Simulation summary

According to r²SCAN, intermetallic Ni$_{2}$IrGa$_{3}$ [P4/mmm] has a real relative permittivity (n² − k²) at 633 nm of -2.1 and an absorptive part ε$_{2}$ of the complex permittivity for 633 nm light of 15.